According to DFT-PBEsol, manganese replacing nickel at a Σ5 (210)[001] symmetrical tilt boundary in CsCl-structured NiAl (1.36 solute atoms per nm²) (remark: not checked against measurements) has a segregation energy from the same sort of site in bulk NiAl (negative if bound) at the most stable site of -0.20 eV.